First-principles data

According to DFT-PBE, fluorite-type Ga2Pt in Fm-3m, cubic ((110) biaxial strain, ε = -2%) (remark: doubtful) has a strain energy of 5.698 meV atom⁻¹.

At the DFT-PBEsol level, MgGeN2 in R3m (+2.4% biaxial strain in the (0001) plane) shows an elastic stiffness coefficient c44 of 56.64 GPa, a strain energy of 12.97 meV atom⁻¹, an average in-plane normal stress (+ tensile, − compressive) of 7.138 GPa, a ν_VRH of 0.262, a polycrystalline longitudinal elastic wave velocity vl of 7.002 km s⁻¹ and a transverse wave speed cT in a polycrystalline solid of 3.976 km s⁻¹.

At the DFT-PBEsol level, K3AuO in Pm-3m (at 4.5 GPa) shows a calculated band gap Eg of 0.2 eV.

According to PET-OMAD-S (machine-learned potential), WC-type MoC has a V/N of 10 A^3/atom.